DFT results

bixbyite Sc2O3, H interstitial defect (H_i) by HSE06 (remark: shallow levels aren't counted) => highest thermodynamically stable charge state 1 e, lowest stable q -1 e
scheelite-type YVO4, substitutional Mo on the vanadium site (Mo_V) by r2SCAN with HSE06 band edges => E(0/+) - E_VBM 3.48 eV, E_CBM - E(0/+) 0.92 eV
Ca5Ni15B4 (space group P63/mmc, hexagonal), (0001) slab, terminated by a half-occupied layer of Ni, with Ca, 3 Ni, 2 B, Ca, 3 Ni, CaNi2, 3 Ni, Ca, 2 B, 3 Ni, Ca, Ni, Ca, 3 Ni and 2 B beneath by r2SCAN => direction-averaged surface stress (tensile positive) 2.2 N/m
La3CuGeSe7 (space group P63, hexagonal), Ge monovacancy (VGe) by r2SCAN+rVV10 with HSE06 band edges => E(4-/2-) - E_VBM 1.47 eV, E_CBM - E(4-/2-) 0.68 eV
beta-LiAsSe2, substitutional Ge on the As site (GeAs), optimal growth conditions for forming the defect by r2SCAN with HSE06 band edges => E_form at the VBM (q = +1) 0.41 eV, E_form at the VBM (q = 0) 1.09 eV, E_form at the VBM (q = -1) 1.49 eV
cubic perovskite LaAlO3, (100) slab, terminated by a half-occupied layer of LaO, with AlO2 beneath, from the bulk band edges by r2SCAN => E_vac − E_CBM 0.15 eV
monoclinic Pt3Si, neutral Si monovacancy (VSi), silicon chemical potential at its upper limit by r2SCAN => ΔEf 2.56 eV
m-HfO2, F interstitial defect neighboring substitutional N on the O site (F_i–N_O) by HSE06 (remark: N_O–F_i(0) can rearrange into a lower defect; N_O–F_i can rearrange into a lower defect) => metastable E(-/0) - E_VBM 2.83 eV, metastable E_CBM - E(-/0) 2.86 eV
ZnCN2 (space group I-42d, tetragonal), native N interstitial (N_i) by r2SCAN with HSE06 band edges => zero-phonon transition energy for hole capture by the q = 0 defect 2.76 eV, reorganization energy for hole capture by the q = 0 defect 2.77 eV
AgPS3 (space group C2/m, monoclinic), neutral Ag monovacancy (VAg), silver chemical potential at its upper limit by r2SCAN => ΔEf 0.94 eV
HfS2 (space group R-3m, rhombohedral), substitutional Fe on the Hf site (FeHf) by HSE06 => E(0/+) - E_VBM 0.08 eV, E_CBM - E(0/+) 1.73 eV, E(-/0) - E_VBM 0.21 eV, E_CBM - E(-/0) 1.61 eV, E(2-/-) - E_VBM 1.70 eV, E_CBM - E(2-/-) 0.12 eV
LaRhIrGe2 (space group P4/nmm, tetragonal), (001) slab, terminated by a half-occupied layer of La, with Ir beneath by r2SCAN => E_vac − EF 2.55 eV